crystal  symmetry  case  theory  remark  result
the gas-phase reaction V(NtBu)H3 → V(NtBu)H2 + H  -  -  PBE0-D3(BJ)  not checked against measurements  DH_298 (bond dissociation enthalpy) 212.5 kJ mol⁻¹; entropy change of the reaction at 298 K and 1 bar 127 J/(mol K)
H atom elimination from GeH2(OH) upon gas-phase electron capture to leave the GeH(OH)⁻ anion  -  -  B2GP-PLYP-D3(BJ)//ωB97X-D3(BJ)  not checked against measurements  thermochemical onset at 0 K 1.23 eV
reaction cyclo[CH(Si)CHCHCHCH]* → (Cp)* + Si* on Si-terminated IrSi(011) (axes b < a < c)  -  -  harmonic transition-state theory on optB88-vdW//rev-vdW-DF2  the same calculation in rev-vdW-DF2 missed its lab check on barriers  log10 of the rate constant of the forward reaction in s⁻¹ at 200 °C 7.3; log10 of the rate constant of the forward reaction in s⁻¹ at 300 °C 8.4; log10 of the rate constant of the forward reaction in s⁻¹ at 400 °C 9.2; common logarithm of the rate constant of the back reaction in s⁻¹ per site, at 300 °C and unit coverages 8.9
wurtzite AlN with Gd on 8.33% of the cation sites  -  (0001) film at +1% biaxial strain, one quasi-random Al44Gd4N48 cell  r2SCAN+rVV10  this method missed its lab check  high-frequency dielectric constant perpendicular to the c axis 4.55; extraordinary component of the high-frequency dielectric tensor, E ∥ c 4.69
Ta_ad on free-standing ML 2H-WSe2  -  -  rev-vdW-DF2  the same atoms are lower as another defect; such values missed their lab check  (0/+1) defect level above the top of the valence band 0.68 eV; donor ionization energy (0/+1) 0.91 eV; (+1/0) charge transition level relative to the vacuum level -4.63 eV; acceptor ionization energy (-1/0) 1.40 eV; (-1/0) defect level below the bottom of the conduction band 0.20 eV; (0/-1) charge transition level relative to the vacuum level -3.92 eV
[AsO3(HO2)]²⁻ anion in water  -  tetrahedral, singlet, ligand bound by 1 O, protonated at O; ligand, in any protonation state: peroxide  ωB97M-V/SMD//B3LYP-D4 with no outer waters  -  highest occupied molecular orbital (HOMO) energy -9.397 eV; LUMO energy (may be a diffuse state) 1.011 eV; ΔE_solv (continuum model) -930.9 kJ mol⁻¹; total dipole moment (COM origin) 2.68 D
SiC  F-43m  interstitial H at the coherent twin boundary on (111), a rotation twin, charge +1  DFT (r2SCAN)  -  Q_Bader(H), lowest-energy fault site 0.09 e; nearest-neighbor distance of H at the most stable fault site 1.109 Å; Bader charge of H far from the fault 0.05 e; shortest interatomic distance to H at a site far from the fault 1.111 Å
[Pt(OH)4]²⁻ anion in water  -  square planar, singlet  ωB97M-V/SMD//B3LYP-D4 with no outer waters  -  IAO-derived charge on the platinum atom 0.78 e; mean q_IAO per OH ligand -0.69 e; IAO partial charge of the most positively charged hydrogen atom 0.364 e
α-cristobalite SiO2(101) terminated by 4.9 non-geminal single silanol groups per nm²  -  reaction O-MoCl4* + H2O + H2O → O-MoCl3(OH)* + HCl + H2O (co-reactant's ligand exchange; following O-H* + MoCl5 → O-MoCl4* + HCl; the grafted Mo is bonded to one O of the surface), 1.63 nm² cell  rev-vdW-DF2//r2SCAN+rVV10  r2SCAN+rVV10 missed its lab check on barriers; the saddle may be that of another motion  activation energy referenced to an intermediate 0.86 eV; ETS − E(separated reactants) -0.62 eV; reverse activation energy from an intermediate 0.48 eV; energetic span of the reaction path, desorption included (largest rise from any state to a later one) 1.59 eV
clean Mo(110) surface  -  O atom (bonded to H and C, and to Mo of the surface) of intact adsorbed CF3COOH, coverage 0.89 per nm²  r2SCAN ΔSCF on r2SCAN+rVV10 geometries  not checked against measurements  XPS chemical shift of O 1s vs. O bonded to H and C in the free CF3COOH molecule, corrected by adding the adsorbate-free surface's work function -3.38 eV; initial-state part of the O 1s shift (relative to O bonded to H and C in gaseous CF3COOH, after adding the adsorbate-free surface's work function) -0.05 eV; final-state (screening) part of the O 1s shift (relative to O bonded to H and C in gaseous CF3COOH, after adding the adsorbate-free surface's work function) -3.33 eV
amorphous MoO3, OH coverage 4.1 nm⁻² (native MoOx model)  -  reaction MoCl5 → MoCl4* + Cl* at a full inhibitor layer of 3-hexyne (bound by hexyne + H* → C6H11*; 2.7 per nm²), 1.46 nm² cell  rev-vdW-DF2//r2SCAN+rVV10  not checked against measurements; an unconfirmed saddle; may be too low, as electrons probably enter the slab's coarsely sampled conduction band; one patch of a glass that a learned potential made  energy of the transition state with respect to the separated reactants -0.77 eV; ETS(inhibited) − ETS(uninhibited), each at its best site -0.02 eV
gaseous RuI(CO)  -  name: carbonyliodoruthenium  ωB97X-D3(BJ)  a ground state's spin is unsure  zero-point energy 0.222 eV